Computed values

Compound, Case, Theory, Remark, Energy required to break the bond at T = 0 K [eV]
gas-phase dissociation EtC≡CEt → CH3CHCCCH2CH3 + H, parent molecule: 3-hexyne, r2SCAN-D4//ωB97X-D3(BJ), not checked against measurements, 3.37